First-principles data

Ba₄InGa₃ (#25) | r2SCAN | per-atom electron population of the occupied Ba(5p) states 6.0 | Ba 5p-band center vs. EF (occupied states) -14.13 eV | per-atom electron population of the occupied In(5s) states 1.4 | In 5s-band center vs. EF (occupied states) -5.15 eV | per-atom electron population of the occupied In(5p) states 2.8 | In 5p-band center vs. EF (occupied states) -1.43 eV
Rb₄Na₂BiSb (#187) | r²SCAN+rVV10 | per-atom electron population of the occupied Rb(4p) states 6.0 | occupied Rb 4p band center relative to the valence band maximum -12.18 eV | per-atom electron population of the occupied Bi(6s) states 1.8 | occupied Bi 6s band center relative to the valence band maximum -9.08 eV | per-atom electron population of the occupied Bi(6p) states 4.7 | occupied Bi 6p band center relative to the valence band maximum -0.49 eV
ZnGa₄ (#114) | r2SCAN | per-atom electron population of the occupied Zn(3d) states 9.9 | Zn 3d-band center vs. EF (occupied states) -7.74 eV | per-atom electron population of the occupied Ga(4s) states 1.3 | Ga 4s-band center vs. EF (occupied states) -5.64 eV | per-atom electron population of the occupied Ga(4p) states 2.0 | Ga 4p-band center vs. EF (occupied states) -4.03 eV
Gd(HF)(BF₄)₂F (#11) | r2SCAN | per-atom electron population of the occupied H(1s) states 0.3 | occupied H 1s band center relative to the valence band maximum -5.79 eV | per-atom electron population of the occupied F(2p) states 5.5 | occupied F 2p band center relative to the valence band maximum -2.11 eV
Rh₃Pt₁₂Zn (#123) | r2SCAN | per-atom electron population of the occupied Rh(4d) states 8.2 | Rh 4d-band center vs. EF (occupied states) -2.65 eV | per-atom electron population of the occupied Pt(5d) states 8.9 | Pt 5d-band center vs. EF (occupied states) -3.57 eV | per-atom electron population of the occupied Zn(3d) states 10 | Zn 3d-band center vs. EF (occupied states) -7.23 eV
Rb₂TlFeO₄ (#82) | r²SCAN+U | per-atom electron population of the occupied Fe(3d) states 5.7 | occupied Fe 3d band center relative to the valence band maximum -4.85 eV | per-atom electron population of the occupied O(2p) states 5.1 | occupied O 2p band center relative to the valence band maximum -1.85 eV
(NH₄)₂VOF₄·H₂O (#14) | r²SCAN+U+rVV10 | per-atom electron population of the occupied O(2p) states 4.8 | occupied O 2p band center relative to the valence band maximum -3.97 eV | per-atom electron population of the occupied F(2p) states 5.6 | occupied F 2p band center relative to the valence band maximum -4.45 eV
Sr2ZnAl3 (Pmm2) | r2SCAN | per-atom electron population of the occupied Zn(3d) states 10 | Zn 3d-band center vs. EF (occupied states) -7.28 eV | per-atom electron population of the occupied Al(3p) states 2.8 | Al 3p-band center vs. EF (occupied states) -1.83 eV
Zr₃Bi₂Sb (#63) | r²SCAN+rVV10 | per-atom electron population of the occupied Zr(4d) states 3.1 | Zr 4d-band center vs. EF (occupied states) -1.71 eV | per-atom electron population of the occupied Bi(6s) states 1.7 | Bi 6s-band center vs. EF (occupied states) -11.07 eV | per-atom electron population of the occupied Bi(6p) states 3.4 | Bi 6p-band center vs. EF (occupied states) -2.83 eV
HfF₄·3H₂O (#14) | r²SCAN+rVV10 | per-atom electron population of the occupied Hf(5d) states 1.4 | occupied Hf 5d band center relative to the valence band maximum -3.51 eV | per-atom electron population of the occupied O(2p) states 5.0 | occupied O 2p band center relative to the valence band maximum -2.69 eV | per-atom electron population of the occupied H(1s) states 0.3 | occupied H 1s band center relative to the valence band maximum -5.73 eV
SbBO₃ (#15) | r²SCAN+rVV10 | per-atom electron population of the occupied O(2p) states 5.0 | occupied O 2p band center relative to the valence band maximum -3.44 eV
LaPdP (P-6m2) | r2SCAN | per-atom electron population of the occupied La(5d) states 2.0 | La 5d-band center vs. EF (occupied states) -3.07 eV | per-atom electron population of the occupied La(4f) states 0.2 | La 4f-band center vs. EF (occupied states) -2.23 eV | per-atom electron population of the occupied Pd(4d) states 9.2 | Pd 4d-band center vs. EF (occupied states) -3.71 eV
ZnIBr₂ (#1) | r²SCAN+rVV10 | per-atom electron population of the occupied Zn(3d) states 10 | occupied Zn 3d band center relative to the valence band maximum -6.16 eV | per-atom electron population of the occupied I(5p) states 5.0 | occupied I 5p band center relative to the valence band maximum -1.61 eV | per-atom electron population of the occupied Br(4p) states 5.6 | occupied Br 4p band center relative to the valence band maximum -2.19 eV
Ba₈PN₃Br₄ (#166) | r²SCAN+rVV10 | per-atom electron population of the occupied Ba(5p) states 6.0 | occupied Ba 5p band center relative to the valence band maximum -12.76 eV | per-atom electron population of the occupied P(3p) states 4.8 | occupied P 3p band center relative to the valence band maximum -0.79 eV | per-atom electron population of the occupied N(2p) states 4.8 | occupied N 2p band center relative to the valence band maximum -0.41 eV
Y2InSbO7 (Imma) | r2SCAN | per-atom electron population of the occupied Y(4d) states 1.1 | occupied Y 4d band center relative to the valence band maximum -2.85 eV | per-atom electron population of the occupied In(5s) states 0.5 | occupied In 5s band center relative to the valence band maximum -4.86 eV | per-atom electron population of the occupied In(5p) states 0.7 | occupied In 5p band center relative to the valence band maximum -3.31 eV
LaYScMg (#216) | r2SCAN | per-atom electron population of the occupied La(5d) states 2.9 | La 5d-band center vs. EF (occupied states) -1.20 eV | per-atom electron population of the occupied La(4f) states 0.1 | La 4f-band center vs. EF (occupied states) -0.55 eV | per-atom electron population of the occupied Y(4d) states 2.2 | Y 4d-band center vs. EF (occupied states) -0.98 eV
Zr3Cr2Mn7 (R-3m) | r2SCAN | per-atom electron population of the occupied Zr(4d) states 3.2 | Zr 4d-band center vs. EF (occupied states) -1.82 eV | per-atom electron population of the occupied Cr(3d) states 5.0 | Cr 3d-band center vs. EF (occupied states) -2.49 eV | per-atom electron population of the occupied Mn(3d) states 5.7 | Mn 3d-band center vs. EF (occupied states) -2.77 eV
V₆CrGe (#38) | r2SCAN | per-atom electron population of the occupied Ge(4p) states 3.3 | Ge 4p-band center vs. EF (occupied states) -3.78 eV
K₂SeS₂O₆ (#14) | r2SCAN | per-atom electron population of the occupied K(3p) states 6.0 | occupied K 3p band center relative to the valence band maximum -11.91 eV | per-atom electron population of the occupied Se(4p) states 4.2 | occupied Se 4p band center relative to the valence band maximum -1.70 eV | per-atom electron population of the occupied S(3p) states 1.5 | occupied S 3p band center relative to the valence band maximum -6.72 eV
Hf₂Ag₃In₂ (#12) | r2SCAN | per-atom electron population of the occupied Hf(5d) states 3.1 | Hf 5d-band center vs. EF (occupied states) -1.74 eV | per-atom electron population of the occupied Ag(4d) states 9.8 | Ag 4d-band center vs. EF (occupied states) -5.12 eV | per-atom electron population of the occupied In(5s) states 1.2 | In 5s-band center vs. EF (occupied states) -6.25 eV
Rb₃LiTl₂I₆ (#12) | r²SCAN+rVV10 | per-atom electron population of the occupied Rb(4p) states 6.0 | occupied Rb 4p band center relative to the valence band maximum -10.11 eV | per-atom electron population of the occupied Tl(6s) states 2.0 | occupied Tl 6s band center relative to the valence band maximum -3.71 eV | per-atom electron population of the occupied Tl(6p) states 1.0 | per-atom electron population of the occupied I(5p) states 5.6
MgNb₄VO₁₂ (#1) | r²SCAN+U | per-atom electron population of the occupied Nb(4d) states 2.5 | occupied Nb 4d band center relative to the valence band maximum -6.11 eV | per-atom electron population of the occupied V(3d) states 3.4 | occupied V 3d band center relative to the valence band maximum -1.33 eV | per-atom electron population of the occupied O(2p) states 4.9 | occupied O 2p band center relative to the valence band maximum -4.84 eV
Y₂Pt₂Sn (#65) | r2SCAN | per-atom electron population of the occupied Sn(5p) states 2.9 | Sn 5p-band center vs. EF (occupied states) -2.63 eV
CaY2Ru (P4/mmm) | r2SCAN | per-atom electron population of the occupied Y(4d) states 2.0 | Y 4d-band center vs. EF (occupied states) -1.65 eV | per-atom electron population of the occupied Ru(4d) states 7.5 | Ru 4d-band center vs. EF (occupied states) -1.96 eV